First-principles data

Sc2HfCO2 [P63/mmc], (10-12) surface plane; DFT-LDA; surface energy 1.93 J/m2
L12 trinickel aluminide, (100) surface plane; r2SCAN meta-GGA; surface energy 2.46 J/m2
NaMgAl6Te10 [P1], (01-1) surface plane; r2SCAN+rVV10; surface energy 0.32 J/m2
AuSc31Se32S16 [C2/m], (10-1) surface plane; r2SCAN meta-GGA; surface energy 0.48 J/m2